Calculated properties

Crystal	Space group	Theory	Result
RhTmGe	No. 62	r2SCAN	mean Bader basin volume (Tm) 14.9 Å³; mean Bader basin volume (Rh) 20.7 Å³; mean Bader basin volume (Ge) 18.4 Å³
Bi₂RhZr₄	No. 140	r2SCAN	mean interband ε2 from 800 to 2500 nm 34
PaCaLi₂F₈	No. 82	r2SCAN	net magnetic moment 0.08 μB/atom
TiLi₂NaCl₆	No. 1	HSE06	calculated least direct gap 2.74 eV
Cu₃O₂F₂	No. 14	HSE06	sizes of the largest moments within atomic spheres (Cu) 0.75 μB
Ga₂CoTeO₈	No. 65	HSE06	sizes of the largest moments within atomic spheres (Co) 0.85 μB
AlGaRaO₄	No. 150	r2SCAN with spin–orbit coupling	valence spin splitting 39 meV; conduction spin splitting 0.00 meV
LiKO	No. 62	r2SCAN	mean Bader charge (K) 0.78 e; mean Bader charge (Li) 0.86 e; mean Bader charge (O) -1.64 e
Mg(BC4N4)2·6H2O	P-1	r2SCAN+rVV10	nearest neighbours (O–H) 0.96 Å; nearest neighbours (C–N) 1.15 Å; nearest neighbours (B–C) 1.58 Å; nearest neighbours (Mg–O) 2.03 Å
MgYLiCl₆	No. 163	HSE06	calculated least direct gap 6.32 eV; calculated band gap with spin-orbit coupling 6.17 eV
Zn₃CuLa₃	No. 44	r2SCAN	width of hyperbolic range 0.00 eV; mean interband ε2 from 800 to 2500 nm 50
V₄Pd₃Te₁₆	No. 12	r2SCAN+rVV10	volume 26.1 Å³/atom